Calculated properties

LaYS₂ (R-3m), (11-20) facet, 3.9 Å thick film by DFT (PBEsol) (remark: doubtful) -> DOS within ~0.2 eV of E_F 1.064 states/eV per atom
Ti₃Ru₃Ni₂Al₂ (Amm2), (010) facet, 4.1 Å thick film by r2SCAN meta-GGA -> DOS within ~0.2 eV of E_F 0.653 states/eV per atom